Calculated properties

r²SCAN run on MgZnNBr (I212121) finished: energy above competing phases = 54 meV/atom
PBEsol with the coupling to phonons run on CaCoPt2Si2 (Cmmm) finished: Sommerfeld coefficient γ = 7.18 mJ/(mol K²)
r²SCAN run on Li2CoSi (F-43m) finished: volume = 11.3 Å³ per atom
r²SCAN run on LiSc2CoC4 (Immm) (remark: the magnetic order is undecided) finished: magnetic moment = 0.00 μB per atom
r²SCAN+rVV10 run on Lu2AgBiTe2 (P-3m1) finished: volume = 28.4 Å³ per atom
r²SCAN run on Ti5Ru4Cu4 (I4/mmm) finished: spin polarisation of the current, negative for the minority spin = 0.0 %, lowest plasma frequency of any direction = 1.02 eV, highest plasma frequency of any direction = 3.71 eV, resistivity times mean free path = 21.0 10⁻¹⁶ Ω m², resistivity times mean free path, along the best axis = 14.7 10⁻¹⁶ Ω m², resistivity times mean free path, along the worst axis = 155.6 10⁻¹⁶ Ω m²
r²SCAN run on NaScS2 (I41/amd) finished: density = 2.80 g/cm³, energy above competing phases = 86 meV/atom, cohesive energy = 4.69 eV/atom
PBEsol run on Pd2GaSi (Fm-3m) finished: density = 9.18 g/cm³, states at Fermi level = 0.32 per eV per atom
r²SCAN run on PbWO4 (P2/c) finished: electron effective mass = 1.81 electron masses
r²SCAN run on Ca5MgW2O12 (R3) finished: density = 5.19 g/cm³, cohesive energy = 6.11 eV/atom
PBEsol, for the best-conducting or the mean polarisation run on RhPd4InSe (P4/mmm), wavelength: 633, thickness: 10 finished: energy of the lowest plasmon for the best-conducting or the mean polarisation = 19.28 eV
HSE06 run on Cs2CaTa2O7 (R-3m) finished: computed band gap = 5.37 eV